Computed values

bilayer heterojunction with a PtSe2 top layer and a polar CuGaP2Se6 bottom layer, (√3×√3)R30° on (1×1) supercells, strain on the polar layer, polarization reversed from away from PtSe2 to toward PtSe2 by rev-vdW-DF2 (remark: not checked against measurements) → electrostatic potential step change, top minus bottom vacuum 0.723 V, shift of the PtSe2 conduction band minimum relative to that of the polar layer -0.660 eV, change in the average electrostatic potential at the PtSe2 atoms relative to that at the polar-layer atoms 0.451 V
bilayer heterojunction with a ZrS2 top layer and a polar CuGaP2Se6 bottom layer, (√3×√3)R30° on (1×1) supercells, strain on the polar layer, polarization reversed from away from ZrS2 to toward ZrS2 by rev-vdW-DF2 (remark: not checked against measurements) → electrostatic potential step change, top minus bottom vacuum 0.556 V, change in valence band offset (ZrS2 VBM minus polar-layer VBM) -0.235 eV, shift of the ZrS2 conduction band minimum relative to that of the polar layer -0.291 eV, change in the average electrostatic potential at the ZrS2 atoms relative to that at the polar-layer atoms 0.252 V